First-principles data

Formula	Space group	System	Method	Result
Ti2Ir6B	Fm-3m	-	DFT (r2SCAN)	atomic volume 14 Å3/atom
trigonal LaNiCl	P-3m1, no. 164	-	r2SCAN+rVV10	theoretical band gap Eg 0.4 eV
Ba2TeF2	I4/mmm	-	BSE on r2SCAN	F K-edge XLD 0.91 Mb; BSE core-exciton binding energy of the first F K-edge peak 0.4 eV
GaSi2P	R3m	-	PBEsol, with HSE06's band energies	density-of-states-mass-weighted hole mobility 220 cm²/Vs; μh ⊥ c (tetragonal, trigonal or hexagonal) 620 cm²/Vs
ScIrSb	F-43m	-	DFT (r2SCAN)	elastic shear modulus 56 GPa; tensile modulus 148 GPa
orthorhombic K2DyCl5	Pnma, no. 62	-	r2SCAN+rVV10	ρ 3.36 g cm⁻³; E_compound − E_competing phases -31 meV per atom
tetragonal MgHgSe2	I-42d, no. 122	temperature: 300	Boltzmann equation in r2SCAN+rVV10	average lattice thermal conductivity at 300 K from the Boltzmann transport equation with r2SCAN 0.63 W/m·K; smallest eigenvalue of the κL tensor at 300 K (r2SCAN-BTE) 0.60 W/m·K; κL anisotropy (max/min) at 300 K from the r²SCAN phonon BTE 1.12; average phonon broadening relative to mode frequency at 300 K from the BTE with the r2SCAN functional 6.00 %; coherence fraction κC/(κP + κC) at 300 K from r2SCAN BTE calculations 19.00 %
orthorhombic CaNb3O6	Immm, no. 71	-	r2SCAN+rVV10	ρ 5.70 g cm⁻³; E_compound − E_competing phases 9 meV per atom; cohesion energy 6.87 eV/atom